Calculated properties

Q: What does DFT (PBEsol) give for ordered CuSn<sub>0.5</sub>Ge<sub>0.5</sub>O<sub>3</sub> (R3, #146)?
A: The ΔE<sub>f</sub> is -1.20 eV per atom.